Calculated properties

clean tungsten (110) surface, reaction Ru(acac)3 → C15H20O6Ru* + H* (by C-H scission; Ru(acac)3 = tris(acetylacetonato)ruthenium), 1.48 nm² supercell / optB88-vdW//r2SCAN+rVV10 (remark: r2SCAN+rVV10 missed its lab check on barriers; a lower path may exist; crowded by its periodic images) / transition-state energy referenced to the reactants at infinite separation: -4.85 eV